First-principles data

OTl2, atomically thin sheet by r2SCANh+D4 → calculated widest gap near the Fermi level 1.757 eV, calculated gap between filled and empty levels 1.757 eV
BiSbSeTe2 (P-1) by r2SCAN+D3(BJ)-ATM → calculated widest gap near the Fermi level 0.536 eV, calculated gap between filled and empty levels 0.536 eV
Al2Ga3N6Sc (P3m1), substitutional Ge on the Ga site (site 1 of 3), 1 of 9 replaced by DFT (LDA) (remark: doubtful: the moment doesn't fit the electron count, so bands are partly filled on this k-mesh) → calculated widest gap near the Fermi level 2.323 eV, calculated gap between filled and empty levels 0.000 eV
AlGaS3 (R-3), substitutional Si on the Ga site, Si doping level: 12.5% by hybrid DFT (HSE06) → calculated widest gap near the Fermi level 1.911 eV, calculated gap between filled and empty levels 0.186 eV, largest spin moment on one atom 0.197 μB
ordered Mg0.75Zn0.25O (R-3m), substitutional Al on the Zn site, Al doping level: 16.7% by DFT-PBE → calculated widest gap near the Fermi level 2.363 eV, calculated gap between filled and empty levels 0.000 eV
ordered In0.5Ga0.5S (Pmn21), neutral antisite In on the Ga sublattice, 32-atom simulation cell by DFT (LDA) → calculated widest gap near the Fermi level 1.193 eV, calculated gap between filled and empty levels 1.193 eV
ordered InAs0.25P0.75 (P-43m), neutral antisite In on the As sublattice, 32-atom simulation cell by hybrid DFT (HSE06) (remark: doubtful: the run may have ended in a false, metastable or unconverged electronic or spin state) → calculated widest gap near the Fermi level 0.459 eV, net spin moment of the cell 0.231 μB, largest spin moment on one atom 0.035 μB
O2Si (P6322) by HSE06@PBE → calculated widest gap near the Fermi level 7.240 eV, calculated gap between filled and empty levels 7.240 eV [measured: O2Si (phase not stated): band gap = 9.0 eV (indirect)]
monoclinic HfO2 (P21/c), neutral Hf vacancy, 24-atom simulation cell by DFT (r2SCAN) → calculated widest gap near the Fermi level 3.488 eV, calculated gap between filled and empty levels 0.000 eV [measured: undoped HfO2 (monoclinic, P21/c): band gap = 5.8 eV]
Ga5As4Sb (Cm) by DFT (r2SCAN) → calculated widest gap near the Fermi level 0.555 eV, calculated gap between filled and empty levels 0.555 eV
theta-Al2O3 (C2/m) by PBE+D3(BJ) → calculated widest gap near the Fermi level 4.383 eV, calculated gap between filled and empty levels 4.383 eV [measured: band gap = 7.4 eV (θ)]
CSi (P3m1), substitutional N on the C site (site 2 of 5), 1 of 20 replaced by hybrid DFT (HSE06) → calculated widest gap near the Fermi level 1.838 eV, calculated gap between filled and empty levels 0.000 eV [measured: undoped CSi (6H, P63mc): band gap = 3.0 eV (300 K)]
ordered Cd0.5Zn0.5Te (P3m1), substitutional Li on the Cd site, biaxial ε∥ = -0.5% on (0001), 25% Li by PW91 → calculated widest gap near the Fermi level 0.861 eV, calculated gap between filled and empty levels 0.000 eV
ordered Ge0.25Si0.75O2 (P2/m), substitutional P on the O site (site 1 of 4), P doping level: 6.25% by HSE06@PBE → calculated widest gap near the Fermi level 1.357 eV, calculated gap between filled and empty levels 1.314 eV, net spin moment of the cell 1 μB, largest spin moment on one atom 0.288 μB
ordered Hf0.5Ti0.5Cl4 (P2), substitutional Zr on the Ti site, 1 of 4 replaced by DFT (LDA) → calculated widest gap near the Fermi level 2.322 eV, calculated gap between filled and empty levels 2.322 eV
S2SeZn3 (P3m1), neutral Se vacancy (site 2 of 2), 36-atom simulation cell by LAK → calculated widest gap near the Fermi level 2.331 eV, calculated gap between filled and empty levels 2.331 eV